## beta-Si₃N₄ (space group P6₃/m, hexagonal), pair made of a substitutional phosphorus impurity at the silicon site and the oxygen interstitial, M_tot = 0 μ_B at q = +1, M_tot = 1 μ_B at q = 0, metastable state at q = 0
HISS results
remark: the pair isn't bound at some charges
mass-weighted displacement ΔQ between the charge states (+1/0): 1.98 amu^½ Å
largest displacement of an atom between the charge states (+1/0): 0.23 Å

## α-Al₂O₃ (space group R3̄c, rhombohedral), pair made of a substitutional carbon impurity at the aluminum site and an oxygen vacancy defect, M_tot = 0 μ_B at q = +3, M_tot = 1 μ_B at q = +2, metastable state at q = +3
DD-r2SCAN results
remark: one charge is never the lowest (negative U)
mass-weighted displacement ΔQ between the charge states (+3/+2): 1.85 amu^½ Å
largest displacement of an atom between the charge states (+3/+2): 0.28 Å

## wurtzite GaN, pair made of a substitutional germanium impurity at the gallium site and a substitutional lithium impurity at the gallium site, total spin moment of 1 μB in the 0 charge state and 0 μB in the -1 charge state
DD-r2SCAN results
mass-weighted displacement ΔQ between the charge states (0/-1): 1.86 amu^½ Å
largest displacement of an atom between the charge states (0/-1): 0.23 Å

## wurtzite ZnO, substitutional molybdenum impurity at the zinc site, total spin moment of 1 μB in the +3 charge state and 2 μB in the +2 charge state
HISS results
mass-weighted displacement ΔQ between the charge states (+3/+2): 2.64 amu^½ Å
largest displacement of an atom between the charge states (+3/+2): 0.20 Å

## zinc-blende SiC, hydrogen interstitial, M_tot = 1 μ_B at q = 0, M_tot = 0 μ_B at q = -1, metastable state at q = 0
r2SCAN results
remark: one charge is never the lowest (negative U)
mass-weighted displacement ΔQ between the charge states (0/-1): 0.88 amu^½ Å
largest displacement of an atom between the charge states (0/-1): 0.07 Å

## B1 MgO, substitutional rhenium impurity at the magnesium site, total spin moment of 2 μB in the +1 charge state and 1 μB in the 0 charge state
r2SCAN results
mass-weighted displacement ΔQ between the charge states (+1/0): 1.08 amu^½ Å
largest displacement of an atom between the charge states (+1/0): 0.10 Å

## monoclinic ZrO₂, substitutional arsenic impurity at the oxygen site, O site with 4 Zr ligands, mean bond length 2.21 Å, net spin moment 1 μB when the charge is +4 and 0 μB when it is +3
r2SCAN results
remark: it has rearranged away from the named sites; one charge is never the lowest (negative U)
mass-weighted displacement ΔQ between the charge states (+4/+3): 1.88 amu^½ Å
largest displacement of an atom between the charge states (+4/+3): 0.10 Å

## C-type Y₂O₃, substitutional silicon impurity at the yttrium site, Y site with 6 O ligands, mean bond length 2.28 Å, net spin moment 0 μB when the charge is +1 and 1 μB when it is 0
r2SCAN results
remark: one charge is never the lowest (negative U)
mass-weighted displacement ΔQ between the charge states (+1/0): 2.53 amu^½ Å
largest displacement of an atom between the charge states (+1/0): 0.14 Å

## cubic GaAs, pair made of a substitutional sulfur impurity at the arsenic site and the hydrogen interstitial, M_tot = 0 μ_B at q = +2, M_tot = 1 μ_B at q = +1, metastable state at q = +2
DD-r2SCAN results
remark: one charge is never the lowest (negative U); the pair isn't bound at some charges
mass-weighted displacement ΔQ between the charge states (+2/+1): 3.49 amu^½ Å
largest displacement of an atom between the charge states (+2/+1): 0.34 Å

## α-quartz SiO₂ (space group P3₂21, trigonal), fluorine interstitial, M_tot = 0 μ_B at q = +1, M_tot = 1 μ_B at q = 0, metastable state at q = 0
r2SCAN results
remark: the same atoms are lower as another defect
mass-weighted displacement ΔQ between the charge states (+1/0): 3.15 amu^½ Å
largest displacement of an atom between the charge states (+1/0): 0.33 Å

## ZrSiO4 (space group I41/amd), P on Si's site, net spin 1 μB at charge -2 and 0 μB at charge -3, in a metastable form at charge -3
HISS results
remark: one charge is never the lowest (negative U)
mass-weighted displacement ΔQ between the charge states (-2/-3): 2.68 amu^½ Å
largest displacement of an atom between the charge states (-2/-3): 0.40 Å

## wurtzite AlN (space group P6₃mc, hexagonal), substitutional hafnium impurity at the aluminum site, total spin moment of 0 μB in the +1 charge state and 1 μB in the 0 charge state
HISS results
mass-weighted displacement ΔQ between the charge states (+1/0): 2.17 amu^½ Å
largest displacement of an atom between the charge states (+1/0): 0.13 Å

## baddeleyite-type HfO₂, pair made of a substitutional nitrogen impurity at the oxygen site and a substitutional tantalum impurity at the hafnium site, O site with 4 Hf ligands, mean bond length 2.20 Å, net spin moment 1 μB when the charge is -1 and 2 μB when it is -2
HISS results
remark: the pair isn't bound at some charges
mass-weighted displacement ΔQ between the charge states (-1/-2): 1.28 amu^½ Å
largest displacement of an atom between the charge states (-1/-2): 0.09 Å

## zinc-blende ZnS (space group F-43m), Cu on Zn's site, net spin 1 μB at charge 0 and 0 μB at charge -1
r2SCAN results
mass-weighted displacement ΔQ between the charge states (0/-1): 1.77 amu^½ Å
largest displacement of an atom between the charge states (0/-1): 0.08 Å

## Zn replacing Hf near the interface of an amorphous HfO₂ layer on amorphous In₃GaZn₂O₈, at a depth of 1.7 Å in amorphous HfO₂ from interface 2, 6-fold coordinated by O
HSE06 results
remark: one site in one model; involves a charge at which the stack's own anions bond to each other; not converged with the cell's size; this method missed its lab check; includes rebonding
mass-weighted displacement ΔQ between the charge states (0/-2): 22.0 amu^½ Å

## diamond cubic Si (space group Fd-3m), Bi on Si's site next to interstitial Si, net spin 1 μB at charge +2 and 0 μB at charge +1, in a metastable form at charge +1
DD-r2SCAN results
remark: one charge is never the lowest (negative U); it has rearranged away from the named sites; the pair isn't bound at some charges
mass-weighted displacement ΔQ between the charge states (+2/+1): 2.89 amu^½ Å
largest displacement of an atom between the charge states (+2/+1): 0.50 Å

## tetragonal SrTiO₃ (space group I4/mcm, tetragonal), substitutional silver impurity at the titanium site, total spin moment of 1 μB in the -2 charge state and 0 μB in the -3 charge state
HISS results
remark: depends on the cell's size; may include a distortion of the host itself
mass-weighted displacement ΔQ between the charge states (-2/-3): 4.11 amu^½ Å
largest displacement of an atom between the charge states (-2/-3): 0.30 Å